Formula	Space group	System	Theory	Remark	Hole effective mass m_h* harmonically averaged over directions [mₑ]
strontium zirconium hafnium oxide Sr2ZrHfO6	Amm2, No. 38	at a pressure of 4 GPa	AM05	doubtful	1.256
magnesium zinc sulfide Mg5ZnS6	Cmmm, No. 65	-	PBE+D4	-	0.538
Cd2Zn3SeTe4	R3m, No. 160	-	PBEsol	-	0.212
SrSnO3	Imma	-	PBE	doubtful	1.832